Calculated properties

We ran DFT-r2SCAN on intermetallic Mo2Rh3Ir3 [Pm] and found that its 4d-projected local density of states at the Fermi level per eV per molybdenum atom is 0.69, its 4d-projected local density of states at the Fermi level per eV per rhodium atom is 0.66 and its 5d-projected local density of states at the Fermi level per eV per iridium atom is 0.57.
We ran r2SCAN+rVV10 on the europium technetium oxide EuTc2O8 [P-3m1] and found that its 5d-projected local density of states at the Fermi level per eV per europium atom is 0.024, its 4f-projected local density of states at the Fermi level per eV per europium atom is 1.94, its 4d-projected local density of states at the Fermi level per eV per technetium atom is 0.080 and its 2p-projected local density of states at the Fermi level per eV per oxygen atom is 0.018.
When SrAu2In2 [Pnma] is calculated with DFT-r2SCAN, the 4d-projected local density of states at the Fermi level per eV per strontium atom is 0.46, the 5d-projected local density of states at the Fermi level per eV per gold atom is 0.086, the 5s-projected local density of states at the Fermi level per eV per indium atom is 0.063 and the 5p-projected local density of states at the Fermi level per eV per indium atom is 0.56.
We ran r2SCAN+rVV10 on Cs2HgGaI3 [Immm] and found that its 5d-projected local density of states at the Fermi level per eV per mercury atom is 0.002, its 4s-projected local density of states at the Fermi level per eV per gallium atom is 0.029, its 4p-projected local density of states at the Fermi level per eV per gallium atom is 0.040 and its 5p-projected local density of states at the Fermi level per eV per iodine atom is 0.004.
When intermetallic YAgIn [P-6m2] is calculated with DFT-r2SCAN, the 4d-projected local density of states at the Fermi level per eV per yttrium atom is 1.24, the 4d-projected local density of states at the Fermi level per eV per silver atom is 0.069, the 5s-projected local density of states at the Fermi level per eV per indium atom is 0.025 and the 5p-projected local density of states at the Fermi level per eV per indium atom is 0.35.
We ran DFT-r2SCAN on intermetallic Au4In3Sn [I4/mmm] and found that its 5d-projected local density of states at the Fermi level per eV per gold atom is 0.072, its 5s-projected local density of states at the Fermi level per eV per indium atom is 0.13, its 5p-projected local density of states at the Fermi level per eV per indium atom is 0.38, its 5s-projected local density of states at the Fermi level per eV per tin atom is 0.068 and its 5p-projected local density of states at the Fermi level per eV per tin atom is 0.67.
We ran DFT-r2SCAN on the vanadium iron boride V2FeB2 [Immm] and found that its 3d-projected local density of states at the Fermi level per eV per vanadium atom is 0.65, its 3d-projected local density of states at the Fermi level per eV per iron atom is 0.64 and its 2p-projected local density of states at the Fermi level per eV per boron atom is 0.083.
We ran DFT-r2SCAN on intermetallic MgCu4Al8 [I4/mmm] and found that its 3d-projected local density of states at the Fermi level per eV per copper atom is 0.068 and its 3p-projected local density of states at the Fermi level per eV per aluminum atom is 0.18.
We ran DFT-r2SCAN on BaYPt2Ga2 [P-3m1] and found that its 5d-projected local density of states at the Fermi level per eV per barium atom is 0.50, its 4d-projected local density of states at the Fermi level per eV per yttrium atom is 0.56, its 5d-projected local density of states at the Fermi level per eV per platinum atom is 0.22, its 4s-projected local density of states at the Fermi level per eV per gallium atom is 0.031 and its 4p-projected local density of states at the Fermi level per eV per gallium atom is 0.75.
We ran r2SCAN+rVV10 on ordered La3PTe1.5Se0.5 [C2/m] and found that its 5d-projected local density of states at the Fermi level per eV per lanthanum atom is 0.59, its 4f-projected local density of states at the Fermi level per eV per lanthanum atom is 0.10, its 3p-projected local density of states at the Fermi level per eV per phosphorus atom is 0.057, its 5s-projected local density of states at the Fermi level per eV per tellurium atom is 0.002, its 5p-projected local density of states at the Fermi level per eV per tellurium atom is 0.065 and its 4p-projected local density of states at the Fermi level per eV per selenium atom is 0.034.
When Pd2Ni2TiZr2As4 [Pm] is calculated with DFT-r2SCAN, the 4d-projected local density of states at the Fermi level per eV per zirconium atom is 0.20, the 3d-projected local density of states at the Fermi level per eV per titanium atom is 0.34, the 3d-projected local density of states at the Fermi level per eV per nickel atom is 0.14, the 4d-projected local density of states at the Fermi level per eV per palladium atom is 0.074, the 4s-projected local density of states at the Fermi level per eV per arsenic atom is 0.004 and the 4p-projected local density of states at the Fermi level per eV per arsenic atom is 0.065.
When intermetallic Cr3Ni12In [P4/mmm] is calculated with DFT-r2SCAN, the 3d-projected local density of states at the Fermi level per eV per chromium atom is 1.14, the 3d-projected local density of states at the Fermi level per eV per nickel atom is 0.93, the 5s-projected local density of states at the Fermi level per eV per indium atom is 0.039 and the 5p-projected local density of states at the Fermi level per eV per indium atom is 0.16.